Simulation summary

We ran PBE+D3(BJ) on monoclinic ordered WS1.25Te0.75 (space group Cm) (biaxially strained by -3.6% in the (100) plane, cell otherwise fixed) and found that its mean distance to the nearest neighbour is 2.462 Å, its shortest distance from W to its first shell of neighbours is 2.371 Å and its longest distance from W to its first shell of neighbours is 2.719 Å. When D022 Al3Ti (biaxially strained by +3% in the (001) plane, cell otherwise fixed) is calculated with PBEsol, the mean distance to the nearest neighbour is 2.783 Å, the shortest distance from Al to its first shell of neighbours is 2.783 Å and the longest distance from Al to its first shell of neighbours is 2.906 Å. When wurtzite AsGa (space group P6_3mc) (biaxially strained by +2.4% in the (0001) plane, cell otherwise fixed) is calculated with PBE, the mean distance to the nearest neighbour is 2.514 Å, the shortest distance from Ga to its first shell of neighbours is 2.514 Å and the longest distance from Ga to its first shell of neighbours is 2.531 Å. When monoclinic Ga3Mg2O8Sc (space group Cm) (biaxially strained by +1.5% in the (001) plane, cell otherwise fixed) is calculated with PBE, the mean distance to the nearest neighbour is 1.989 Å, the shortest distance from Ga to its first shell of neighbours is 1.899 Å and the longest distance from Ga to its first shell of neighbours is 2.154 Å. We ran PBEsol on SnGeSi2O8 (space group Imm2) (+2% biaxial strain in the (001) plane, other dimensions held) and found that its mean distance to the nearest neighbour is 1.815 Å, its shortest distance from O to its first shell of neighbours is 1.763 Å and its longest distance from O to its first shell of neighbours is 2.050 Å. We ran PBE on orthorhombic Fe3Ni3Pt2 (space group Pmmm) (+1.5% shear, axes [100] and [010]) and found that its mean distance to the nearest neighbour is 2.597 Å, its shortest distance from Fe to its first shell of neighbours is 2.597 Å and its longest distance from Fe to its first shell of neighbours is 2.636 Å. When rhombohedral C4NbTa2W (space group R3m) (+4.5% shear, axes [1-100] and [11-20]) is calculated with PBEsol, the mean distance to the nearest neighbour is 2.173 Å, the shortest distance from C to its first shell of neighbours is 2.151 Å and the longest distance from C to its first shell of neighbours is 2.264 Å. We ran PBE on ScBN2 (space group R3m) (on the lattice of AlBN2) and found that its mean distance to the nearest neighbour is 1.616 Å and its mean distance from the Sc site to its 4 nearest neighbours is 1.903 Å.